formula	system	method	remark	segregation energy from the sixth atomic layer to the fourth atomic layer (negative if favourable) [eV]
hydrogen-terminated GaN(0001) surface	neutral As atom on N's site, H adatoms at 0.75 per surface atom, 1.05 nm² cell	ωB97M-V//r2SCAN+rVV10	r2SCAN+rVV10 missed its lab check; includes a rearrangement of the surface	-0.34